{"compound": "Ru thermal ALD on Ru(0001) with Ru(Me-amd)2(CO)2 as the precursor and O2 as the co-reactant", "system": "doses: 10 Pa for 2 s then 100 Pa for 10 s, with 5 s purges, Me-amd: N,N'-dimethylacetamidinate", "method": "a mean-field microkinetic model on optB88-vdW//rev-vdW-DF2 (worse than guessing on published processes)", "remark": "this model missed its lab check; the model has no sink for the precursor's carbon, so any that stays limits growth; no growth of Ru, with solid RuO2 favoured; that may be false, as this functional puts deposition too far uphill", "net Ru growth per cycle (100 °C) [atoms/nm²]": 0.00}
{"compound": "thermal ALD of RuSi on Ru/Si-terminated CsCl-type RuSi(110) from Ru(acac)3, then SiH2Cl2", "system": "doses: 10 Pa for 2 s then 100 Pa for 10 s, with 5 s purges, acac: acetylacetonate", "method": "a mean-field microkinetic model on r2SCAN+rVV10//rev-vdW-DF2 (worse than guessing on published processes)", "remark": "this model missed its lab check; the model has no sink for the precursor's carbon, so any that stays limits growth; some by-products' volatility is assumed; saturation is unsure, as dense layers rebuild the surface; no growth of RuSi, with solid SiO2 favoured; that may be false, as this functional puts deposition too far uphill", "net Ru growth per cycle (300 °C) [atoms/nm²]": 0.00, "net Si growth per cycle (300 °C) [atoms/nm²]": 0.00}